Task: estimate the r2SCAN+rVV10 result for an AgHg<sub>2</sub>GaTe<sub>4</sub>(102) slab (No. 121).
Answer: surface energy 0.34 J/m2

Q: What does r2SCAN meta-GGA give for the (11-26) surface of Zr3TaCo8 (R3m)?
A: The surface energy is 2.40 J/m2.

Q: What does r2SCAN meta-GGA give for the (010) surface of Ba2Sr2CaTi5O15 (Pm)?
A: The surface energy is 1.16 J/m2.

Q: What does r2SCAN meta-GGA give for the (023) surface of Ti4CuN2 (Cmcm)?
A: The surface energy is 2.22 J/m2.